Calculations on CsMgScSe$_{3}$ (cesium magnesium scandium selenide) (Cmcm, #63) with HSE06 hybrid DFT yield a theoretical direct gap E$_{g}$^dir of 2.96 eV, a theoretical band-gap energy (incl. SOC) of 2.68 eV, a ρ$_{calc}$ of 4.08 g/cm3 and an energy relative to competing phases of 22 meV/atom. Calculations on LaGeS$_{3}$ (P2$_{1}$/c, #14) with HSE06 hybrid DFT yield a theoretical direct gap E$_{g}$^dir of 3.14 eV and a theoretical band-gap energy (incl. SOC) of 2.90 eV.